Simulation summary

At the r2SCAN ΔSCF on r2SCAN+rVV10 geometries level, a surface Zr atom (bonded to 6 O, and to C of the adsorbate; 1.6 Å below the adsorbate-free surface's top heavy atom) beside intact adsorbed Ru(EtCp)2 on hydroxyl-covered monoclinic ZrO2(-111) with a bridging OH density of 4.5 × 10¹⁴ cm⁻² (areal coverage of 0.75 per square nanometer) (remark: its lab check passed, but had no case like this; less sure for a transition metal in a compound) shows a ΔEB(Zr 3d5/2) relative to the substrate line of -0.24 eV, an initial-state part of BE(Zr 3d5/2) − BE(substrate Zr 3d5/2) of -0.26 eV and a final-state relaxation term in BE(Zr 3d5/2) − BE(substrate Zr 3d5/2) of 0.02 eV.